DFT results

According to ωB97M-V//ωB97X-D3(BJ), the gas-phase dissociation Ga(OH)(Me-amd)2⁺ → Ga(Me-amd)2 + OH⁺ (Me-amd: N,N'-dimethylacetamidinato) (remark: not checked against measurements) has an energy of dissociation at 0 K of 10.57 eV. At the ωB97M-V//ωB97X-D3(BJ) level, the gas-phase dissociation PdH(hfac)⁺ (rearranged) → Pd(hfac)⁺ + H (hfac: hexafluoroacetylacetonato) (remark: not checked against measurements) shows an energy of dissociation at 0 K of 3.59 eV. According to ωB97M-V//ωB97X-D3(BJ), the gas-phase dissociation TiCl2(NMe2)2⁺ → TiCl2(NMe2) + NMe2⁺ (rearranged) (remark: not checked against measurements) has an energy of dissociation at 0 K of 0.81 eV. According to ωB97M-V//ωB97X-D3(BJ), the gas-phase dissociation Co(CO)(NO)(PMe3)⁺ → Co(CO)(PMe3)⁺ + NO (remark: not checked against measurements; spin-contaminated) has an energy of dissociation at 0 K of 0.81 eV. At the ωB97M-V//ωB97X-D3(BJ) level, the gas-phase dissociation MgCpPh⁺ → MgPh + Cp⁺ (remark: not checked against measurements) shows an energy of dissociation at 0 K of 4.18 eV. According to ωB97M-V//ωB97X-D3(BJ), the gas-phase dissociation Mo(acac)3⁺ → Mo(acac)2 + acac⁺ (rearranged) (acac: acetylacetonato) (remark: not checked against measurements) has an energy of dissociation at 0 K of 6.60 eV. At the ωB97M-V//ωB97X-D3(BJ) level, the gas-phase dissociation ScPhCl2⁺ (rearranged) → ScPhCl + Cl⁺ (remark: not checked against measurements) shows an energy of dissociation at 0 K of 10.15 eV. At the ωB97M-V//ωB97X-D3(BJ) level, the gas-phase dissociation GaH2(hmds)⁻ → GaH(hmds) + H⁻ (hmds: bis(trimethylsilyl)amido) (remark: not checked against measurements) shows an energy of dissociation at 0 K of 3.04 eV. According to ωB97M-V//ωB97X-D3(BJ), the gas-phase dissociation NbPhCl4⁺ → NbCl4 + Ph⁺ (remark: not checked against measurements) has an energy of dissociation at 0 K of 1.40 eV. According to ωB97M-V//ωB97X-D3(BJ), the gas-phase dissociation MoF5(hmds)⁺ → MoF5⁺ + hmds (hmds: bis(trimethylsilyl)amido) (remark: not checked against measurements; the ion is at best metastable) has an energy of dissociation at 0 K of 3.13 eV. At the ωB97M-V//ωB97X-D3(BJ) level, the gas-phase dissociation Te(NHMe)(NEtMe)⁺ → Te(NHMe)⁺ + NEtMe (remark: not checked against measurements; a ground state's spin is unsure; spin-contaminated; the ion is at best metastable) shows an energy of dissociation at 0 K of 2.44 eV. At the ωB97M-V//ωB97X-D3(BJ) level, the gas-phase dissociation Sc(allyl)3⁻ → Sc(allyl)2 + allyl⁻ (remark: not checked against measurements) shows an energy of dissociation at 0 K of 2.89 eV. According to ωB97M-V//ωB97X-D3(BJ), the gas-phase dissociation Co(CO)2(NO)(SMe2)⁻ (in loosely held pieces) → Co(CO)2(SMe2)⁻ + NO (remark: not checked against measurements; the double hybrid and the other functionals disagree; spin-contaminated) has an energy of dissociation at 0 K of 1.91 eV. According to ωB97M-V//ωB97X-D3(BJ), the gas-phase dissociation Hf(SiCl3)(NMe2)3⁺ (rearranged) → Hf(NMe2)3 + SiCl3⁺ (remark: not checked against measurements) has an energy of dissociation at 0 K of 4.01 eV. At the ωB97M-V//ωB97X-D3(BJ) level, the gas-phase dissociation Mg(EtCp)(OH)⁻ → Mg(EtCp) + OH⁻ (remark: not checked against measurements; the ion is at best metastable) shows an energy of dissociation at 0 K of 3.02 eV. At the ωB97M-V//ωB97X-D3(BJ) level, the gas-phase dissociation BBr3(NHMe2)⁺ → BBr2(NHMe2)⁺ + Br (remark: not checked against measurements) shows an energy of dissociation at 0 K of 0.44 eV.